Computed values

| Crystal | Symmetry | System | Functional | Remark | Ionization potential (IP) [eV] |
|---|---|---|---|---|---|
| CdO8Sn7 | Pmm2 | atomically thin sheet, layer number N = 1 | DFT-LDA | doubtful | 5.24 |